First-principles data

Cu2InAlS4 in I-4; DFT-r2SCAN; formation enthalpy: -0.80 eV atom⁻¹
Li2CdAl2Te5 in C2; HSEsol; net spin moment: 0.00 Bohr magnetons per atom